Computed values

| Compound | Space group | Case | Method | Remark | Result |
|---|---|---|---|---|---|
| gas-phase dissociative electron attachment e⁻ + BMe2(OAc) → BMe2⁻ + OAc | - | - | PBE0-D3(BJ)//ωB97X-D3(BJ) | not checked against measurements | 0 K thermochemical threshold energy 5.59 eV |
| the gas-phase reaction AsH2(NEtMe) → AsH3 + MeN=CHMe | - | - | ωB97M-V | - | transition-state imaginary wavenumber (magnitude) 1148 cm-1; RTS(C-H) for bond breaking 1.308 Å; RTS(As-N) for bond breaking 2.491 Å; r‡(As···H), forming 1.864 Å |
| non-crystalline InGaZnO4 | - | In atom (bonded to 4 O and 1 H; to 5 O without the defect; 1.87 Å from the defect) at an O vacancy holding one H (charge +1; as H on metal; the missing O was bonded to 2 In and 2 Zn; nearest metals Zn at 1.9 Å, In at 2.0 Å, In at 2.4 Å, Zn at 2.5 Å and Zn at 3.8 Å) | DFT-r2SCAN | not checked against measurements; a learned potential made the glass; without the cell's charged background, about 0.2 eV higher per unit of positive charge; with the core hole its sign may differ | initial-state contribution to the In 1s binding energy shift from the average over In atoms in the defect-free film 0.54 eV; In 1s binding energy shift in the initial-state approximation, relative to the same atom without the defect 0.47 eV |
| α-cristobalite SiO2(101) with 4.9 single silanols per nm² | - | band of the S-H stretch of SH bonded to Hf (one mode per cell) at the reacting site after the step O-HfCl3* + H2S → O-HfCl2(SH)* + HCl (earlier: HfCl4 binds at O-H and loses Cl as HCl), 1.6 nm² cell | DFT-PBEsol | not checked against measurements; the product may have lower forms | IIR per cell (E ⊥ surface) 0.0 km/mol |
| BN | F-43m | slip by 1/2[1-10] on (111), in the shuffle set, under 2% tensile biaxial strain in the plane | HSE06 on r2SCAN geometries | not checked against measurements | γ_usf with in-plane atomic positions held fixed and relaxation along the plane normal 7799 mJ/m² |
| Si | Fd-3m | Au_Si at a Lomer edge dislocation, Burgers vector 1/2⟨110⟩, line along ⟨110⟩, glide plane (001), core structure: 5/7 ring, one defect per 15.4 Å of line | DFT-r2SCAN | the crystal between the cell's cores is strongly sheared | dNN(Au), bulk, q = 0 2.42 Å; Löwdin partial charge of Au in the bulk for the 0 charge state 0.69 e; Hirshfeld magnetic moment of Au in the bulk in charge state 0 0.56 Bohr magnetons; bulk defect relaxation volume (q = 0) 3.2 Å3 |
| substitutional S at a site 3.0 Å below the Mo(100) surface | - | - | BEEF-vdW on rescaled rev-vdW-DF2 geometries | the same calculation in rev-vdW-DF2 missed its lab check on pure metals | S-for-Mo substitutional energy with μ(S) = E(H2S, gas) − E(H2, gas) and μ(Mo) = E(solid Mo) per atom 1.07 eV; E_segr from a like site at 4.6 Å depth to this site (negative if exothermic) -0.76 eV |
| substrate-free ZrO2 film with a thickness of 6 cation layers, cut parallel to the (001) plane of the polar Pca21 crystal | - | polar c direction, each 53 Å² 1×2 cell carrying 2 OH⁻ on its positive polar surface and as many H⁺ on its negative one, with 1 Si in place of Zr in the outermost cation plane on the positive side | PBEsol on r2SCAN+rVV10 geometries | not checked against measurements; sensitive to the arrangement of H | vacuum-level step change ΔΔE_vac (doped minus undoped, positive minus negative side of the polarisation) -0.04 eV |
| gaseous [(GaF3)2]⁻ | - | doublet, rearranged, anion of: gallium trifluoride dimer | ωB97X-D3(BJ) | - | minimum stockholder (Hirshfeld) spin population at an individual F atom 0.00; highest Hirshfeld-partitioned spin population at a single F center 0.08 |
| SiO2 on Si0.75Ge0.25(001) strained to Si | - | O atom (bonded to 1 Si at 1.53 Å; 0.0 Å from the defect's centre; 5.4 Å into the amorphous SiO2 from the interface) at an O dangling bond (backed by one Si) (charge -1; 5.5 Å into the amorphous SiO2 from the interface) in a stack | HSE06 ΔSCF | atoms' shifts narrowly missed their lab check; one small model of the interface; the alloy is an ordered stand-in | core-level shift (CLS) of O 1s from its mean binding energy inside the pristine (defect-free) amorphous SiO2 -5.43 eV |
| a-HfO2 on a-In3GaZn2O8 | - | O atom (bonded to 1 H at 0.96 Å, 1 Zn at 2.14 Å and 2 Hf at 2.15 to 2.76 Å; bonded to the added H; 1.0 Å into the amorphous HfO2 from the interface) at interstitial H (charge +1; 0.2 Å into the amorphous HfO2 from the interface) in a stack | HSE06 ΔSCF | atoms' shifts narrowly missed their lab check; one small model of the interface | defect-induced shift in the O 1s binding energy of the same atom 2.49 eV |
| bare, step-free CrB-type CaSi(110) surface with Si as the terminating layer | - | surface termination: first layer 0.57 Å above second layer ((Si)), primitive in-plane cell | LAK + Boltzmann transport | the same calculation in r2SCAN missed its lab check on pure metals | complement of the specularity parameter, 1 - p (0 for specular scattering) 0.466; direction-averaged (ρ − ρ_bulk)·d per surface of a thick film 36.17 μΩ cm nm; surface-scattering contribution to the resistivity–thickness product per surface, thick-film limit, current along [001] 4.54 μΩ cm nm; surface-scattering contribution to the resistivity–thickness product per surface, thick-film limit, current along [1-10] 67.78 μΩ cm nm; surface diffuseness 1 − p of the unrelaxed structure (0 = fully specular) 0.486; thickness-normalized surface resistivity contribution, Δρ·t per surface, thick film, hypothetical perfectly diffuse surface 77.69 μΩ cm nm |